Compound	Case	Functional	Remark	Relative energy with respect to the ferroelectric Pca2_1 phase [meV per formula unit]
La/H co-doped o-Hf₀.₅Zr₀.₅O₂ (nonpolar Pbcn, La on 3.12% of cation sites, H on 1.56% of anion sites)	zero pressure, one Zr₁₆Hf₁₅LaO₆₃H SQS	PBEsol	not checked against measurements	85.7